Calculated properties

| compound | space group | case | method | minimum vertical separation between the two lowest conduction bands near the CBM (HSE06, up to 5 eV) [eV] | limited electron density-of-states effective mass (HSE06) [mₑ] |
|---|---|---|---|---|---|
| Zr₂Se₅S | Pm | carriers: electrons | hybrid DFT (HSE06) | 0.20 | 0.82 |
| HfZrSe2S4 | Pm | carriers: electrons | hybrid DFT (HSE06) | 0.02 | 0.74 |